crystal & symmetry & case & method & C adsorption energy (RPBE) [eV] \\
\hline
SnIr$_{2}$Te$_{2}$S & Pc, No. 7 & (010) facet & RPBE & 3.22 \\